Simulation summary

Ca8N2Sb2TeSe (Amm2)
functional: HSE06
E_form: -1.35 eV/atom

Cs5AuO2Te (P4/mmm)
functional: OFR2
remark: doubtful
hole effective mass mh* harmonically averaged over directions: 1.731 m₀